Calculated properties

Hf3Co2Pt2Si5 in Pmm2, No. 25 by PBEsol → density of states within about 0.4 eV of the Fermi level 0.497 states/eV per atom
Ge2STe3 in P-3m1 by SOGGA → density of states within about 0.4 eV of the Fermi level 0.536 states/eV per atom
Mo3PtS4Te4 in P2/m by revTPSS → density of states within about 0.4 eV of the Fermi level 0.432 states/eV per atom
V3Co4Ge4 in Immm, No. 71 by PBEsol → density of states within about 0.4 eV of the Fermi level 1.057 states/eV per atom